{"formula": "amorphous Hf0.42La0.31Al0.15Zr0.12O1.77", "xc": "r²SCAN+rVV10", "remark": "a learned potential made the glass", "isochoric specific heat capacity from harmonic phonons at 100 K [J/(g K)]": 0.144, "isochoric specific heat capacity from harmonic phonons at 150 K [J/(g K)]": 0.212, "isochoric specific heat capacity from harmonic phonons at 200 K [J/(g K)]": 0.264, "isochoric specific heat capacity from harmonic phonons at 250 K [J/(g K)]": 0.302, "isochoric specific heat capacity from harmonic phonons at 300 K [J/(g K)]": 0.330, "isochoric specific heat capacity from harmonic phonons at 400 K [J/(g K)]": 0.365}
{"formula": "B12Ca32Cu56 glass", "xc": "DFT-r2SCAN", "remark": "a learned potential made the glass", "isochoric specific heat capacity from harmonic phonons at 500 K [J/(g K)]": 0.485, "isochoric specific heat capacity from harmonic phonons at 600 K [J/(g K)]": 0.489}
{"formula": "amorphous Zr0.57Mg0.29La0.14O1.64", "xc": "r²SCAN+rVV10", "remark": "a learned potential made the glass", "mean Born charge of La [e]": 4.19, "mean Born charge of Mg [e]": 2.12, "mean Born charge of O [e]": -2.45, "mean Born charge of Zr [e]": 4.94}
{"formula": "amorphous Si–N (42.9 at.% Si and 57.1 at.% N)", "case": "I_N, mean over sites", "xc": "DFT-HSE06", "remark": "this method missed its lab check in oxides; a learned potential made the glass; only 1 of 6 sites gave a value", "vertical trap level above the valence band edge for q = 0 → -1 [eV]": 4.08, "vertical transition level (0 → -1), depth below the conduction band minimum [eV]": 0.06}
{"formula": "amorphous Ti0.64Hf0.14Nb0.13Si0.09O2.065", "xc": "r²SCAN+rVV10", "remark": "a learned potential made the glass; this method failed its lab check; its conductivities tend to be low", "diffuson thermal conductivity (Allen-Feldman) at 300 K [W/m·K]": 0.994, "heat diffusivity at 300 K [mm²/s]": 0.396}
{"formula": "amorphous Si65Ge35 oxide", "xc": "r²SCAN with HSE06's shift", "remark": "a learned potential made the glass", "theoretical Tauc gap [eV]": 5.308, "n(633 nm)": 1.522}
{"formula": "amorphous Hf48Sc23Al19La10 oxide", "xc": "r²SCAN+rVV10", "remark": "a learned potential made the glass", "isochoric specific heat capacity from harmonic phonons at 100 K [J/(g K)]": 0.141, "isochoric specific heat capacity from harmonic phonons at 150 K [J/(g K)]": 0.217, "isochoric specific heat capacity from harmonic phonons at 200 K [J/(g K)]": 0.277, "isochoric specific heat capacity from harmonic phonons at 250 K [J/(g K)]": 0.323, "isochoric specific heat capacity from harmonic phonons at 300 K [J/(g K)]": 0.357, "isochoric specific heat capacity from harmonic phonons at 400 K [J/(g K)]": 0.400}
{"formula": "amorphous Ge46Te54", "xc": "r²SCAN+rVV10", "remark": "a learned potential made the glass; this method failed its lab check; its conductivities tend to be low", "Allen-Feldman thermal conductivity at 100 K [W/m·K]": 0.166, "Allen-Feldman thermal conductivity at 150 K [W/m·K]": 0.174, "Allen-Feldman thermal conductivity at 200 K [W/m·K]": 0.177, "Allen-Feldman thermal conductivity at 250 K [W/m·K]": 0.179, "Allen-Feldman thermal conductivity at 400 K [W/m·K]": 0.180, "Allen-Feldman thermal conductivity at 500 K [W/m·K]": 0.181}